Computed values

| Formula | Symmetry | Theory | Remark | Result |
|---|---|---|---|---|
| TaVPt6 | P4/mmm, no. 123 | DFT (r2SCAN) | metallic, and in good metals electrons carry most of the heat | bulk over shear modulus 2.28; longitudinal sound speed 4.65 km/s; transverse sound speed 2.45 km/s; mean sound speed 2.74 km/s; Debye temperature 328 K; minimum lattice thermal conductivity 0.86 W/(m K) |
| Ti4Ta2Al3N3 | C2/c, no. 15 | DFT (r2SCAN) | - | electrons per atom (filled shells, N 2p) 4.1; band centre from the Fermi level (filled shells, N 2p) -6.14 eV |